Crystal	Method	Remark	Harmonic free energy of adsorption at 10 Pa and 200 °C [eV]	Harmonic free energy of adsorption at 10 Pa and 300 °C [eV]	Harmonic free energy of adsorption at 10 Pa and 400 °C [eV]
AlCl3 on Mo(111)	rev-vdW-DF2	this method missed its lab check on binding energies	-2.63	-2.37	-2.12
CH$_{3}$NH$_{2}$* on Ru(10$\bar{1}$5)	r2SCAN+rVV10//rev-vdW-DF2	the same calculation in rev-vdW-DF2 missed its lab check on binding energies	-0.51	-0.27	-0.03
(CH$_{3}$)$_{3}$CNH$_{2}$ on Si-terminated tetragonal MoSi$_{2}$(112)	RPBE//rev-vdW-DF2	the same calculation in rev-vdW-DF2 missed its lab check on binding energies	0.80	1.06	1.32
SiCl3I adsorbed on Si-terminated C54-TiSi2(111)	r2SCAN+rVV10//rev-vdW-DF2	the same calculation in rev-vdW-DF2 missed its lab check on binding energies	0.82	1.07	1.32
adsorbed Al(CH$_{3}$)ClF on Al-terminated Al$_{3}$Ti(110)	optB88-vdW//rev-vdW-DF2	the same calculation in rev-vdW-DF2 missed its lab check on binding energies	-0.48	-0.21	0.05
CH3CH2CHCH2 adsorbed on Ir(211)	optB88-vdW//rev-vdW-DF2	the same calculation in rev-vdW-DF2 missed its lab check on binding energies	-0.79	-0.52	-0.25